Calculated properties

SnSe, sheet, -1% biaxial strain in its plane; PBEsol (remark: doubtful: the k-points may have missed a band edge, or a crossing of bands); CBM depth below vacuum 3.43 eV
indium gallium aluminum oxide InGaAl2O6 (P-3m1); MACE-MPA-0 (machine-learned potential) (remark: without LO-TO splitting); highest optical phonon frequency at Γ 704 cm⁻¹
V3GeSe8, atomically thin sheet; revPBE (remark: doubtful); DOS within ~0.2 eV of EF 0.516 states/eV per atom; spin polarization P close to the Fermi level 14.29 %
magnesium zirconium oxide MgZr2O5 (Cmcm); PBEsol; D_calc 4.450 g/cm³; average nearest-neighbor distance ⟨dNN⟩ 2.024 Å; lattice parameter a 3.965 Å; lattice constant b 10.36 Å; cell parameter along the c axis 10.43 Å; mean bond length between the Zr site and its 6 nearest neighbours 2.102 Å